compound & case & method & remark & ⟨d⟩ of the stretching bonds [angstrom] & longitudinal Cartesian force constant between the bonded atoms [eV/Å²] & H···O hydrogen bond distance [angstrom] \\
\hline
α-cristobalite SiO$_2$(101) slab bearing 4.9 single silanols (≡Si-OH) per square nanometer of surface & band of the O-H stretch of hydrogen-bonded OH2 bonded to Mg (one mode per cell) at the reacting site before the step Mg-O-H* + HfCl4 → Mg-O-HfCl3* + HCl (earlier: MgCp2 binds at O-H and loses Cp as CpH, then H2O replaces the grafted group's Cp with OH, releasing CpH), 1.6 nm² cell & r2SCAN+rVV10 & other bonds also changed, which the equation doesn't show & 0.991 & 36.8 & 1.69 \\